DFT results

Crystal & Symmetry & System & Functional & Remark & Formation enthalpy [eV] \\
\hline
TiCo$_{4}$Cu & F$\bar{4}$3m, cubic & neutral antisite cobalt on the titanium sublattice, 24-atom cell, from the pure elements & OFR2 & doubtful: it includes the strain energy of another functional's geometry & 2.36 \\
LuCo3B2 & P6/mmm & neutral H interstitial, 36-atom cell, from the pure elements & optB88-vdW & doubtful: it includes the strain energy of another functional's geometry & 0.19 \\
Pd$_{3}$Ge & I4/mcm, tetragonal & neutral palladium monovacancy (12-fold site), 32-atom cell, Ge-rich & TPSS & doubtful: it includes the strain energy of another functional's geometry & 1.07 \\
FrGaP & Immm & neutral Ga-on-P antisite, 30-atom cell, from the pure elements & r²SCAN & - & 1.66 \\
Ba4CaInAl5 & P-6m2 & neutral Ba vacancy (14-fold site), 44-atom cell, from the pure elements & PBEsol & - & 1.87 \\
MnCo$_{3}$Ga$_{2}$ & P$\bar{3}$m1, trigonal & neutral antisite cobalt on the gallium sublattice (site 1 of 3), 36-atom cell, from the pure elements & r²SCAN & - & 0.40 \\
VRh$_{6}$Al & P4/mmm, tetragonal & neutral hydrogen interstitial, 32-atom cell, from the pure elements & PBEsol & - & -0.18 \\
LaPt$_{3}$PdB & P$\bar{3}$1m, trigonal & neutral antisite platinum on the boron sublattice, 36-atom cell, from the pure elements & r²SCAN & - & 3.05 \\